Calculated properties

CaSnRuO₆ (P3̄1c) by r2SCAN -> mean phonon frequency 348 cm-1, first-moment Debye temperature 668 K, widest phononic band gap 27 cm-1, zero-point energy (ZPE) 64.7 meV per atom, c_V(298 K) 0.487 J g⁻¹ K⁻¹
Cu6SnWS8 (F-43m) by HSE06 + SOC -> intrinsic carrier concentration n_i at T = 900 K 5.5e+15 cm⁻³
GeSb₂Te₄ (GST-124) (Pbam) by HSE06 + SOC -> σ_aa/τ at zero doping and T = 300 K 0.0025 ×10¹⁸ per Ω m s, σ_aa/τ at zero doping and T = 600 K 0.25 ×10¹⁸ per Ω m s, σ_aa/τ at zero doping and T = 900 K 1.4 ×10¹⁸ per Ω m s, intrinsic electrical conductivity in the b direction divided by the relaxation time at room temperature 0.0021 ×10¹⁸ per Ω m s, intrinsic electrical conductivity in the b direction divided by the relaxation time at 600 K 0.20 ×10¹⁸ per Ω m s, intrinsic electrical conductivity in the b direction divided by the relaxation time at 900 K 1.2 ×10¹⁸ per Ω m s
magnesium metasilicate post-perovskite (Cmcm), T = 600 K by r2SCAN -> 50% thermal conductivity accumulation frequency 231 cm-1, 90% thermal conductivity accumulation frequency 585 cm-1
CuHg₂AlTe₄ (Pmn2₁) by r²SCAN + SOC (remark: The undoped crystal's own electrons and holes change the coefficient by 10 μV/K or more up to 10¹⁸ per cm³ at 600 K and up to 10¹⁹ at 900 K, and the second set's often at heavier doping and lower temperature too. Those values, of which some even have their sign reversed, hang on the gap, and on giving electrons and holes the same relaxation time. r2SCAN usually makes a gap too narrow. HSE06 gives these bands a gap of 0.80 eV) -> undoped Seebeck coefficient at room temperature in the density-of-states scattering model -601 μV K⁻¹, undoped Seebeck coefficient at 600 K in the density-of-states scattering model -293 μV K⁻¹, undoped Seebeck coefficient at 900 K in the density-of-states scattering model -195 μV K⁻¹
BaZnAsF (P4/nmm) by r2SCAN -> axial strain ε_a (%) at a volume strain of 1% 0.28, % change in c per 1% change in cell volume 0.44
tetragonal PdO (P42/mmc), at 300 K by r2SCAN -> percentage ratio of third-order to harmonic forces under classical thermal sampling 14, four-phonon share of heat-carrying phonon scattering in per cent 9, coherence contribution to lattice thermal conductivity in percent 0.00
MnV₂O₆ (manganese(II) metavanadate) (C2/c) by r²SCAN+U and HSE06 -> static relative permittivity 8.7
Sr3CoRhO6 (C2/c) by r²SCAN+U and HSE06 -> static relative permittivity 13.0
LuSBr (Pmmn) by r²SCAN+rVV10 -> vibrational Helmholtz free energy at 50 K 28 meV per atom, vibrational Helmholtz free energy at 100 K 22 meV per atom, vibrational Helmholtz free energy at 200 K -1 meV per atom, vibrational Helmholtz free energy at 298 K -35 meV per atom, vibrational Helmholtz free energy at 600 K -183 meV per atom, vibrational Helmholtz free energy at 1000 K -438 meV per atom
SrMg2CrN4 (Pmn21), holes by r²SCAN + SOC -> 900 K Seebeck coefficient when doped to 1e+18 carriers per cubic centimeter 810 μV K⁻¹, 900 K Seebeck coefficient when doped to 1e+19 carriers per cubic centimeter 611 μV K⁻¹, 900 K Seebeck coefficient when doped to 1e+20 carriers per cubic centimeter 414 μV K⁻¹, 900 K Seebeck coefficient when doped to 1e+21 carriers per cubic centimeter 224 μV K⁻¹
Cu₃Ag (P4/nmm) by r2SCAN -> high-energy cut-off of the phonon spectrum 30 meV
CoAsS (cobalt arsenic sulfide) (Pca2₁), holes by r²SCAN + SOC (remark: The undoped crystal's own electrons and holes change the coefficient by 10 μV/K or more up to 10¹⁸ per cm³ at 900 K, and the second set's often at heavier doping and lower temperature too. Those values hang on the gap, and on giving electrons and holes the same relaxation time. r2SCAN usually makes a gap too narrow. HSE06 gives these bands a gap of 1.73 eV) -> 600 K Seebeck coefficient when doped to 1e+18 carriers per cubic centimeter 730 μV K⁻¹, 600 K Seebeck coefficient when doped to 1e+19 carriers per cubic centimeter 531 μV K⁻¹, 600 K Seebeck coefficient when doped to 1e+20 carriers per cubic centimeter 335 μV K⁻¹, 600 K Seebeck coefficient when doped to 1e+21 carriers per cubic centimeter 153 μV K⁻¹
CaPtTeO₆ (P312), holes by HSE06 + SOC (remark: The holes are so heavy that they may hop rather than move in bands, which the calculation assumes) -> 600 K Seebeck coefficient when doped to 1e+18 carriers per cubic centimeter 836 μV K⁻¹, 600 K Seebeck coefficient when doped to 1e+19 carriers per cubic centimeter 637 μV K⁻¹, 600 K Seebeck coefficient when doped to 1e+20 carriers per cubic centimeter 439 μV K⁻¹, 600 K Seebeck coefficient when doped to 1e+21 carriers per cubic centimeter 240 μV K⁻¹
Cs2NaVCl6 (Fm-3m) by r²SCAN+U+rVV10 -> vibrational Helmholtz free energy at 50 K 26 meV per atom, vibrational Helmholtz free energy at 100 K 20 meV per atom, vibrational Helmholtz free energy at 200 K -4 meV per atom, vibrational Helmholtz free energy at 298 K -39 meV per atom, vibrational Helmholtz free energy at 600 K -191 meV per atom, vibrational Helmholtz free energy at 1000 K -451 meV per atom
Ag₆SnTe₄ (Fmm2) by r²SCAN+rVV10 -> mean phonon frequency 79 cm-1, first-moment Debye temperature 152 K, widest phononic band gap 0 cm-1, zero-point energy (ZPE) 14.7 meV per atom, c_V(298 K) 0.212 J g⁻¹ K⁻¹